When a neutral H interstitial in InTaOBr4 in P1 (28-atom cell) is calculated with r²SCAN+rVV10, the maximum host-atom displacement is 0.390 Å.
We ran r2SCAN meta-GGA on neutral boron at an interstitial site (B_i) in intermetallic CaIn3 in No. 194 (supercell size: 24 atoms) and found that its maximum host-atom displacement is 0.194 Å.
When the neutral tellurium vacancy (V_Te) in sodium gold lead telluride (NaAuPbTe2) in No. 2 (supercell size: 30 atoms) is calculated with r2SCAN meta-GGA, the maximum host-atom displacement is 1.391 Å.
When neutral hydrogen at an interstitial site (H_i) in cesium silver phosphide (Cs3Ag3P2) in No. 166 (supercell size: 32 atoms) is calculated with r2SCAN meta-GGA, the maximum host-atom displacement is 0.402 Å.
When a neutral Al interstitial in In5AlAs6 in P-1 (36-atom cell) is calculated with r2SCAN meta-GGA, the maximum host-atom displacement is 0.497 Å.
We ran r2SCAN meta-GGA on a neutral C interstitial in Sc4Ni5Zn in P4/mmm (40-atom cell) and found that its maximum host-atom displacement is 0.279 Å.
We ran r²SCAN+rVV10 on neutral boron at an interstitial site (B_i) in molybdenum vanadium selenide (MoV3Se8) in No. 6 (supercell size: 24 atoms) (remark: doubtful) and found that its maximum host-atom displacement is 0.116 Å.
We ran r2SCAN meta-GGA on neutral helium at an interstitial site (He_i) in intermetallic Ag2Cu in No. 123 (supercell size: 24 atoms) and found that its maximum host-atom displacement is 0.680 Å.
When neutral oxygen at an interstitial site (O_i) in intermetallic V8Ni in No. 139 (supercell size: 27 atoms) is calculated with r2SCAN meta-GGA, the maximum host-atom displacement is 0.357 Å.
When the neutral gallium vacancy (V_Ga) (site 1 of 3) in Ga3NAsSb in No. 8 (supercell size: 36 atoms) is calculated with r2SCAN meta-GGA, the maximum host-atom displacement is 0.442 Å.
When neutral hydrogen at an interstitial site (H_i) in In2NP in No. 156 (supercell size: 32 atoms) is calculated with r2SCAN meta-GGA, the maximum host-atom displacement is 0.599 Å.
When a neutral selenium interstitial (Se_i) in Cd2Zn4S5Se in No. 8 (supercell size: 36 atoms) is calculated with HSE06 hybrid DFT, the maximum host-atom displacement is 1.155 Å.